{"compound": "TaNbW2", "space_group": "F-43m", "method": "DFT-PBEsol", "lowest ω_opt(Γ) (< 0 if imaginary) [1/cm]": 162.9}
{"compound": "Li2TaNbP2F2", "space_group": "P-6m2", "method": "SevenNet-0 (machine-learned potential)", "lowest ω_opt(Γ) (< 0 if imaginary) [1/cm]": -88.66}
{"compound": "anatase-type ZrO2", "space_group": "I41/amd", "system": "+3% uniaxial strain along [001]", "method": "DFT-PBEsol", "lowest ω_opt(Γ) (< 0 if imaginary) [1/cm]": 115.2, "direction-averaged optical dielectric constant": 4.468, "n_avg (long-wavelength limit, mean over directions)": 2.114, "n_e − n_o": -0.049, "experiment": "unstrained ZrO2 (baddeleyite, P21/c): size of the birefringence 0.07 (single crystal, at 589 nm); unstrained ZrO2 (phase not stated): electronic permittivity 4.8 (from refractive index squared), refractive index 2.19"}
{"compound": "Ge2 N4 Si1", "space_group": "Cc", "system": "ε_[010] = -2%, uniaxial", "method": "DFT-PBEsol", "lowest ω_opt(Γ) (< 0 if imaginary) [1/cm]": 161.3, "direction-averaged optical dielectric constant": 5.384, "n_avg (long-wavelength limit, mean over directions)": 2.320}
{"compound": "ordered HgSe0.25Te0.75", "space_group": "P3m1", "method": "DFT-PBEsol", "lowest ω_opt(Γ) (< 0 if imaginary) [1/cm]": 16.81}
{"compound": "Au1 O4 Y2", "space_group": "I4/mmm", "method": "WC", "lowest ω_opt(Γ) (< 0 if imaginary) [1/cm]": -160.6}
{"compound": "In1 N6 Sc5", "space_group": "P4/mmm", "method": "DFT-PBEsol", "lowest ω_opt(Γ) (< 0 if imaginary) [1/cm]": 104.8}
{"compound": "Ga1 In2 P3", "space_group": "Imm2", "system": "strained +6.75% in shear between [010] and [001]", "method": "DFT-r2SCAN", "lowest ω_opt(Γ) (< 0 if imaginary) [1/cm]": 70.36}
{"compound": "C2 Hf1 Ta1", "space_group": "P4/mmm", "method": "DFT-PBEsol", "lowest ω_opt(Γ) (< 0 if imaginary) [1/cm]": 163.3}
{"compound": "rock-salt lead monotelluride", "space_group": "Fm-3m", "system": "ε_[001] = -2%, uniaxial", "method": "DFT-PBE", "lowest ω_opt(Γ) (< 0 if imaginary) [1/cm]": 21.79}
{"compound": "1T-hafnium(IV) selenide", "system": "ε_[11-20] = -1%, uniaxial", "method": "PET-OMat-S+D3(BJ) (machine-learned potential)", "lowest ω_opt(Γ) (< 0 if imaginary) [1/cm]": 86.76}
{"compound": "MnFe6Ni", "space_group": "P4/mmm", "method": "MACE-MPA-0 (machine-learned potential)", "lowest ω_opt(Γ) (< 0 if imaginary) [1/cm]": 121.1}
{"compound": "KLaZrTiO6", "space_group": "P2/m", "method": "PBE+U", "lowest ω_opt(Γ) (< 0 if imaginary) [1/cm]": -184.2}
{"compound": "Al2AsSb", "space_group": "P3m1", "system": "-1% uniaxial strain along [1-100]", "method": "PET-OMAD-S+D3(BJ) (machine-learned potential)", "lowest ω_opt(Γ) (< 0 if imaginary) [1/cm]": 38.02}
{"compound": "H1 Li1 Nb1 O10 P3", "space_group": "C2", "method": "MACE-MPA-0 (machine-learned potential)", "lowest ω_opt(Γ) (< 0 if imaginary) [1/cm]": -248.2}
{"compound": "Al1 In1 N3 Sc1", "space_group": "Imm2", "method": "SevenNet-l3i5+D3(BJ) (machine-learned potential)", "lowest ω_opt(Γ) (< 0 if imaginary) [1/cm]": -68.56}